Within PBE, CoNiCu2 in Pmm2 (+2% uniaxial strain parallel to [100]) is found to have a lattice constant a of 2.565 Å, a unit-cell edge length b of 3.498 Å, a c-axis lattice parameter of 10.19 Å, a theoretical density of 8.889 g/cm³, a mean nearest-neighbor separation of 2.485 Å and a shortest Cu nearest-neighbour distance of 2.508 Å.
Within LDA, ordered SnS1.5Se0.5 in P3m1 is found to have a volume per atom of 22 Å³/atom.